{"compound": "SiC", "space_group": "F-43m", "system": "in shear on (111) along [-1-12], other stresses relaxed", "method": "r2SCAN meta-GGA", "minimum Si–C distance at maximum stress among atoms that are neighbors in the unstrained crystal [angstrom]": 1.8, "max. Si-C interatomic distance at max. stress (zero-strain neighbor list) [angstrom]": 2.05}